crystal; space group; method; calculated least direct gap [eV]
scheelite-type sodium periodate; I4_1/a; BLYP; 1.83